DFT results

Calculations on Cu3CoTi4 (I4mm) with EAM (force field) yield a polycrystalline shear modulus in the Voigt-Reuss-Hill approximation of 31.72 GPa, a VRH-averaged elastic modulus E of 86.97 GPa, a C11 of 196.5 GPa, a C12 of 31.15 GPa, a C13 of 105.3 GPa and a C33 of 137.6 GPa.

With GGA-PBEsol, we obtain for SnGe3Si6 (Imm2) a V/N of 22.0 Å³ per atom.